VS2 (Pa-3) was studied in LDA (remark: doubtful), where its V/N equals 15 Å^3/atom.
ZrSnS2Se2 (P3m1) (+2.4% biaxial strain in the (0001) plane) was studied in r²SCAN+D3(BJ), where its reciprocal of the direction-averaged inverse hole effective mass equals 0.680 m_e, its strain-induced change in total energy equals 12.33 meV atom⁻¹ and its mean biaxial stress (tension positive) equals 3.303 GPa.
Within MS-PBEl, MgCdCo2Ni2In2 (P-4m2) is found to have a near-Fermi-level density of states (DOS, window half-width ≈ 0.2 eV) of 0.489 states/eV per atom, a spin polarization P close to the Fermi level of -19.00 % and a largest atomic spin magnetic moment of 1.441 μ_B.
WTiO4 (I4_1md) (+0.8% biaxial strain in the (001) plane) was studied in WC, where its theoretical bandgap equals 0.0 eV.